Within r2SCAN meta-GGA, a neutral O vacancy in Ca2Ru2O7 (Fd-3m) (O-rich) is found to have a formation energy E_f of 1.53 eV.